formula	case	theory	remark	length of the hop over the barrier [Å]	largest net move of an atom of the glass in the hop over the barrier [Å]	barrier of that single hop from its shallower side (at coarser settings) [eV]	barrier of that single hop from its deeper side (at coarser settings) [eV]
glassy SiO₂	one He atom, at one cell's bottleneck, in a ring of 9 Si and 9 O atoms, centred 2.24 Å from the nearest atom of the undisturbed glass, closest contact He to O 2.34 Å	r2SCAN+rVV10	a learned potential made the glass	5.2	0.0	0.22	0.23
amorphous porous organosilicate (SiCOH) with a 2:3 molar ratio of methyl groups to silicon (Si₂₇C₁₈O₄₅H₅₄ structural model)	one HCl molecule, at one cell's bottleneck, centred 3.03 Å from the nearest atom of the undisturbed glass, closest contact H to H 2.36 Å	r2SCAN+rVV10	the glass is a bond-switching model; the gas only turns or shifts at the saddle; the top is approximate, as no saddle converged	0.4	0.2	0.09	0.10